First-principles data

With r2SCAN meta-GGA, we obtain for hexagonal LaCuZn4 (P-6m2) a 5d orbital population per La atom (occupied states) of 3.1, an EF-referenced center of mass of the occupied La 5d partial DOS of -2.11 eV, a 4f orbital population per La atom (occupied states) of 0.2, an EF-referenced center of mass of the occupied La 4f partial DOS of -1.63 eV, a 3d orbital population per Cu atom (occupied states) of 9.8 and an EF-referenced center of mass of the occupied Cu 3d partial DOS of -3.19 eV.
Calculations on tetragonal CaAgBi2 (P4/mmm) with r2SCAN+rVV10 yield a 4d orbital population per Ag atom (occupied states) of 9.9, an EF-referenced center of mass of the occupied Ag 4d partial DOS of -4.71 eV, a 6s orbital population per Bi atom (occupied states) of 1.9, an EF-referenced center of mass of the occupied Bi 6s partial DOS of -11.03 eV, a 6p orbital population per Bi atom (occupied states) of 3.8 and an EF-referenced center of mass of the occupied Bi 6p partial DOS of -2.68 eV.
With r2SCAN+U, we obtain for monoclinic Cs2PuB2O7 (C2/c) a 5p orbital population per Cs atom (occupied states) of 5.9, a centroid of the occupied Cs 5p PDOS (E_VBM = 0) of -6.54 eV, a 6d orbital population per Pu atom (occupied states) of 1.6, a centroid of the occupied Pu 6d PDOS (E_VBM = 0) of -3.73 eV, a 5f orbital population per Pu atom (occupied states) of 4.7 and a centroid of the occupied Pu 5f PDOS (E_VBM = 0) of -1.77 eV.
Calculations on monoclinic Sr2Cu2Zn3 (C2/m) with r2SCAN meta-GGA yield a 3d orbital population per Cu atom (occupied states) of 9.8, an EF-referenced center of mass of the occupied Cu 3d partial DOS of -3.18 eV, a 3d orbital population per Zn atom (occupied states) of 10 and an EF-referenced center of mass of the occupied Zn 3d partial DOS of -7.39 eV.
With r2SCAN+U, we obtain for h-thulium manganite a 5d orbital population per Tm atom (occupied states) of 1.2, a centroid of the occupied Tm 5d PDOS (E_VBM = 0) of -3.41 eV, a 3d orbital population per Mn atom (occupied states) of 4.9, a centroid of the occupied Mn 3d PDOS (E_VBM = 0) of -3.19 eV, a 2p orbital population per O atom (occupied states) of 5.0 and a centroid of the occupied O 2p PDOS (E_VBM = 0) of -2.82 eV.
With r2SCAN meta-GGA, we obtain for tetragonal SrCe2S4 (I-42d) a 5d orbital population per Ce atom (occupied states) of 1.7, a 4f orbital population per Ce atom (occupied states) of 1.2, a centroid of the occupied Ce 4f PDOS (E_VBM = 0) of -0.25 eV, a 3p orbital population per S atom (occupied states) of 4.8 and a centroid of the occupied S 3p PDOS (E_VBM = 0) of -3.01 eV.
Calculations on Y2Ni3IrP4 (P-4m2) with r2SCAN meta-GGA yield a 3p orbital population per P atom (occupied states) of 3.7 and an EF-referenced center of mass of the occupied P 3p partial DOS of -5.27 eV.
With r2SCAN meta-GGA, we obtain for rhombohedral Ni2RuPtAl4 (R-3m) a 3d orbital population per Ni atom (occupied states) of 8.9, an EF-referenced center of mass of the occupied Ni 3d partial DOS of -2.22 eV, a 4d orbital population per Ru atom (occupied states) of 7.7, an EF-referenced center of mass of the occupied Ru 4d partial DOS of -2.75 eV, a 5d orbital population per Pt atom (occupied states) of 9.1 and an EF-referenced center of mass of the occupied Pt 5d partial DOS of -4.74 eV.
Calculations on trigonal Ba3Ga2Ge4O14 (P321) with r2SCAN meta-GGA yield a 5p orbital population per Ba atom (occupied states) of 5.9, a centroid of the occupied Ba 5p PDOS (E_VBM = 0) of -10.28 eV, a 4s orbital population per Ga atom (occupied states) of 0.5, a centroid of the occupied Ga 4s PDOS (E_VBM = 0) of -5.75 eV, a 4p orbital population per Ga atom (occupied states) of 0.8 and a centroid of the occupied Ga 4p PDOS (E_VBM = 0) of -3.58 eV.
With r2SCAN meta-GGA, we obtain for CaRh2B2N (I4/mmm) a 4d orbital population per Rh atom (occupied states) of 8.3, an EF-referenced center of mass of the occupied Rh 4d partial DOS of -2.55 eV, a 2p orbital population per B atom (occupied states) of 2.2, an EF-referenced center of mass of the occupied B 2p partial DOS of -4.71 eV, a 2p orbital population per N atom (occupied states) of 4.3 and an EF-referenced center of mass of the occupied N 2p partial DOS of -5.44 eV.
With r2SCAN meta-GGA, we obtain for monoclinic Mg6GaSn5 (P2/m) a 5p orbital population per Sn atom (occupied states) of 3.3 and an EF-referenced center of mass of the occupied Sn 5p partial DOS of -3.08 eV.
With r2SCAN+U, we obtain for cubic Tl2CeNpO6 (Fm-3m) a 6s orbital population per Tl atom (occupied states) of 1.8, a centroid of the occupied Tl 6s PDOS (E_VBM = 0) of -2.86 eV, a 6p orbital population per Tl atom (occupied states) of 0.5, a centroid of the occupied Tl 6p PDOS (E_VBM = 0) of -2.76 eV, a 5d orbital population per Ce atom (occupied states) of 1.4 and a centroid of the occupied Ce 5d PDOS (E_VBM = 0) of -3.44 eV.
Calculations on tetragonal CaZrPd6 (P4/mmm) with r2SCAN meta-GGA yield a 4d orbital population per Zr atom (occupied states) of 2.7, an EF-referenced center of mass of the occupied Zr 4d partial DOS of -3.07 eV, a 4d orbital population per Pd atom (occupied states) of 9.4 and an EF-referenced center of mass of the occupied Pd 4d partial DOS of -2.60 eV.
With r2SCAN meta-GGA, we obtain for tetragonal Pd5Cu4In (P4/mmm) a 5p orbital population per In atom (occupied states) of 2.1 and an EF-referenced center of mass of the occupied In 5p partial DOS of -4.19 eV.
Calculations on orthorhombic Pb2Pa2S7 (Imm2) with r2SCAN meta-GGA yield a 3p orbital population per S atom (occupied states) of 4.4 and a centroid of the occupied S 3p PDOS (E_VBM = 0) of -2.56 eV.
Calculations on TlHgO (C2/m) with r2SCAN+rVV10 yield a 6s orbital population per Tl atom (occupied states) of 1.6, a centroid of the occupied Tl 6s PDOS (E_VBM = 0) of -4.07 eV, a 6p orbital population per Tl atom (occupied states) of 1.1, a centroid of the occupied Tl 6p PDOS (E_VBM = 0) of -3.24 eV, a 5d orbital population per Hg atom (occupied states) of 9.8 and a centroid of the occupied Hg 5d PDOS (E_VBM = 0) of -6.92 eV.
Calculations on orthorhombic Sc3ON2 (Immm) with r2SCAN meta-GGA yield a 3d orbital population per Sc atom (occupied states) of 1.5, an EF-referenced center of mass of the occupied Sc 3d partial DOS of -4.27 eV, a 2p orbital population per O atom (occupied states) of 5.0, an EF-referenced center of mass of the occupied O 2p partial DOS of -6.62 eV, a 2p orbital population per N atom (occupied states) of 4.3 and an EF-referenced center of mass of the occupied N 2p partial DOS of -4.44 eV.
Calculations on Na2Sn(PO4)2 (P-3) with r2SCAN meta-GGA yield a 5s orbital population per Sn atom (occupied states) of 0.6, a centroid of the occupied Sn 5s PDOS (E_VBM = 0) of -7.98 eV, a 5p orbital population per Sn atom (occupied states) of 0.9, a centroid of the occupied Sn 5p PDOS (E_VBM = 0) of -5.57 eV, a 3p orbital population per P atom (occupied states) of 1.1 and a centroid of the occupied P 3p PDOS (E_VBM = 0) of -4.77 eV.
With r2SCAN meta-GGA, we obtain for tetragonal La6ZnGe (I4/mmm) a 4s orbital population per Ge atom (occupied states) of 1.3, an EF-referenced center of mass of the occupied Ge 4s partial DOS of -8.18 eV, a 4p orbital population per Ge atom (occupied states) of 2.8 and an EF-referenced center of mass of the occupied Ge 4p partial DOS of -2.15 eV.
With r2SCAN meta-GGA, we obtain for cubic Bi2(CO3)3 (bismuth(III) carbonate) (I213) a 2p orbital population per O atom (occupied states) of 4.7 and a centroid of the occupied O 2p PDOS (E_VBM = 0) of -3.28 eV.
Calculations on trigonal RbTlWBr6 (P-31c) with r2SCAN+U+rVV10 yield a 4p orbital population per Rb atom (occupied states) of 6.0, a centroid of the occupied Rb 4p PDOS (E_VBM = 0) of -10.13 eV, a 6s orbital population per Tl atom (occupied states) of 2.0, a centroid of the occupied Tl 6s PDOS (E_VBM = 0) of -3.79 eV, a 6p orbital population per Tl atom (occupied states) of 0.8 and a 5d orbital population per W atom (occupied states) of 4.3.
With r2SCAN meta-GGA, we obtain for triclinic Ag5In2Sn2 (P-1) a 5s orbital population per Sn atom (occupied states) of 1.6, an EF-referenced center of mass of the occupied Sn 5s partial DOS of -7.09 eV, a 5p orbital population per Sn atom (occupied states) of 2.7 and an EF-referenced center of mass of the occupied Sn 5p partial DOS of -3.41 eV.
With r2SCAN meta-GGA, we obtain for rhombohedral Sr2Al3Ge (R-3m) a 3p orbital population per Al atom (occupied states) of 2.4, an EF-referenced center of mass of the occupied Al 3p partial DOS of -2.84 eV, a 4s orbital population per Ge atom (occupied states) of 1.5, an EF-referenced center of mass of the occupied Ge 4s partial DOS of -8.15 eV, a 4p orbital population per Ge atom (occupied states) of 3.3 and an EF-referenced center of mass of the occupied Ge 4p partial DOS of -2.47 eV.
Calculations on K6PbBr8 (R-3) with r2SCAN+rVV10 yield a 3p orbital population per K atom (occupied states) of 6.0, a centroid of the occupied K 3p PDOS (E_VBM = 0) of -12.06 eV, a 6s orbital population per Pb atom (occupied states) of 2.0, a centroid of the occupied Pb 6s PDOS (E_VBM = 0) of -6.09 eV, a 6p orbital population per Pb atom (occupied states) of 1.4 and a 4p orbital population per Br atom (occupied states) of 5.7.
Calculations on monoclinic Ti2Mo4Sn3C3 (C2/c) with r2SCAN meta-GGA yield a 3d orbital population per Ti atom (occupied states) of 2.9, an EF-referenced center of mass of the occupied Ti 3d partial DOS of -2.82 eV, a 4d orbital population per Mo atom (occupied states) of 5.2, an EF-referenced center of mass of the occupied Mo 4d partial DOS of -3.34 eV, a 5s orbital population per Sn atom (occupied states) of 1.4 and an EF-referenced center of mass of the occupied Sn 5s partial DOS of -8.03 eV.
With r2SCAN meta-GGA, we obtain for Pt6AuGa (P4/mmm) a 4p orbital population per Ga atom (occupied states) of 2.2 and an EF-referenced center of mass of the occupied Ga 4p partial DOS of -5.06 eV.
Calculations on tetragonal Ta2Pd9Sn (P4/mmm) with r2SCAN meta-GGA yield a 5d orbital population per Ta atom (occupied states) of 3.6, an EF-referenced center of mass of the occupied Ta 5d partial DOS of -3.97 eV, a 4d orbital population per Pd atom (occupied states) of 9.2, an EF-referenced center of mass of the occupied Pd 4d partial DOS of -3.89 eV, a 5s orbital population per Sn atom (occupied states) of 1.4 and an EF-referenced center of mass of the occupied Sn 5s partial DOS of -8.03 eV.
Calculations on tetragonal C2H3InO5 (I-42d) with r2SCAN+rVV10 yield a 2p orbital population per C atom (occupied states) of 2.0, a centroid of the occupied C 2p PDOS (E_VBM = 0) of -5.63 eV, a 2p orbital population per O atom (occupied states) of 4.7 and a centroid of the occupied O 2p PDOS (E_VBM = 0) of -2.81 eV.
With r2SCAN meta-GGA, we obtain for tetragonal Li2Mg2RuPdSn2 (P-4m2) a 5p orbital population per Sn atom (occupied states) of 3.5 and an EF-referenced center of mass of the occupied Sn 5p partial DOS of -3.13 eV.
With r2SCAN+U, we obtain for LiCaPuF8 (C2) a 6d orbital population per Pu atom (occupied states) of 1.2, a centroid of the occupied Pu 6d PDOS (E_VBM = 0) of -3.11 eV, a 5f orbital population per Pu atom (occupied states) of 4.3, a centroid of the occupied Pu 5f PDOS (E_VBM = 0) of -1.66 eV, a 2p orbital population per F atom (occupied states) of 5.5 and a centroid of the occupied F 2p PDOS (E_VBM = 0) of -1.81 eV.
With r2SCAN meta-GGA, we obtain for Mg2CuZn (P4/mmm) a 3d orbital population per Cu atom (occupied states) of 9.9, an EF-referenced center of mass of the occupied Cu 3d partial DOS of -3.28 eV, a 3d orbital population per Zn atom (occupied states) of 10 and an EF-referenced center of mass of the occupied Zn 3d partial DOS of -7.72 eV.
With r2SCAN meta-GGA, we obtain for rhombohedral ordered NaIn0.5Al0.5F3 (R3) a 2p orbital population per F atom (occupied states) of 5.7 and a centroid of the occupied F 2p PDOS (E_VBM = 0) of -3.92 eV.